First-principles data

[HSE06] La3PS2 [Immm, orthorhombic]: formation enthalpy = -2.23 eV per atom
[SOGGA] Fr2ZnH4 [I4/mmm, tetragonal]: formation enthalpy = -0.09 eV per atom